compound	symmetry	method	result
YPd9Ag2	#123	r2SCAN	imaginary part of the interband dielectric function at 0.5 eV 102; imaginary part of the interband dielectric function at 0.75 eV 63; imaginary part of the interband dielectric function at 1 eV 34; imaginary part of the interband dielectric function at 1.25 eV 28; imaginary part of the interband dielectric function at 1.5 eV 26; imaginary part of the interband dielectric function at 2 eV 16
Y2AgGa9	#123	r2SCAN	imaginary part of the interband dielectric function at 3 eV 14; imaginary part of the interband dielectric function at 5 eV 5.3
Sr2Au4ZnIn3	#115	r2SCAN	imaginary part of the interband dielectric function at 0.5 eV 66; imaginary part of the interband dielectric function at 0.75 eV 34; imaginary part of the interband dielectric function at 1 eV 32; imaginary part of the interband dielectric function at 1.25 eV 30; imaginary part of the interband dielectric function at 1.5 eV 27; imaginary part of the interband dielectric function at 2 eV 16
Ti5Nb2Rh	#42	r2SCAN	imaginary part of the interband dielectric function at 3 eV 17; imaginary part of the interband dielectric function at 5 eV 8.9
Ba2Pd6GaSb	R-3m	r2SCAN	imaginary part of the interband dielectric function at 3 eV 9.0; imaginary part of the interband dielectric function at 5 eV 4.5
HfRh3Ga2	#164	r2SCAN	imaginary part of the interband dielectric function at 3 eV 13; imaginary part of the interband dielectric function at 5 eV 13
Sc5Rh2Pt	#140	r2SCAN	imaginary part of the interband dielectric function at 3 eV 16; imaginary part of the interband dielectric function at 5 eV 7.5
MgZrIr2	#123	r2SCAN	imaginary part of the interband dielectric function at 3 eV 11; imaginary part of the interband dielectric function at 5 eV 14